Computed values

crystal, space group, system, functional, mean distance to the nearest neighbour [Å], distance between the film's outermost nuclei [Å], shortest distance between two atoms [Å]
cubic ZnS (110), -, 3.8 Å thin film, DFT-PBE, 2.266, 2.206, 2.266
fluorite-type CoSi2, Fm-3m, "(110) surface, 11.3 Å film", DFT-PBEsol, 2.294, 9.458, 2.276